Simulation summary

Q: What does r2SCAN give for LiGaTiO4 (space group Imma, #74)?
A: The static relative permittivity is 51.

Q: What does r2SCAN+D4, averaged at 300 K give for GaSiS (space group R-3m)?
A: The mean hole effective mass mh* is 0.47 m_0.

Task: estimate the r2SCAN+rVV10, averaged at 300 K result for RhSbS (space group P2_13, #198).
Answer: mean hole effective mass mh* 0.46 m_0

Q: What does r2SCAN give for Lu4(BO3)2(CO3)3 (space group C2/c)?
A: The net magnetic moment μ is 0.0 μB per atom.

Task: estimate the PBEsol result for NaZnP (space group P6_3/mmc, #194).
Answer: calculated bandgap 1.1 eV

Task: estimate the r2SCAN result for Zn2SnGeN4 (space group Pc, #7).
Answer: D_calc 6.34 g cm⁻³, energy relative to competing phases 5 meV/atom and cohesive energy 3.86 eV per atom

Q: What does the Bethe-Salpeter equation (on r2SCAN's bands) give for NaPdPCl6 (space group P-1, #2)?
A: The total oscillator strength density of the lowest-lying bright exciton is 0.13 per nm³, the singlet–triplet energy gap ΔEST is 492.4 meV, the first bright exciton's oscillator strength in its most strongly absorbed polarisation is 0.4 per nm³, the BSE-calculated electron–hole binding energy of the lowest-lying spin-singlet exciton is 1.985 eV, the E(first bright exciton) − E(S1) is 1413 meV and the energy of the first non-dark singlet exciton relative to the lowest singlet is 365 meV.

When TiOF2 (cubic, Pm-3m) is measured, the density is 3.09 g/cm³ (X-ray diffraction).
Task: estimate the vdW-DF3-opt2 result for TiOF2 (space group P4/mmm).
Answer: D_calc 3.00 g cm⁻³ and energy relative to competing phases 106 meV/atom

Q: What does HSE06 give for LiZnSb (space group F-43m)?
A: The calculated bandgap is 1.4 eV.

Q: What does r2SCAN+rVV10 give for CsBi2ClF6 (space group C2/m, #12)?
A: The volume is 18 Å3/atom.

Q: What does phonons alone in r2SCAN, at 300 K give for BaSi (space group Cmcm, #63)?
A: The r2SCAN electron mean free path at 300 K is 11.2 nm.

Task: estimate the HSE06 result for PbSO3 (space group P2_1/m, #11).
Answer: calculated bandgap 4.4 eV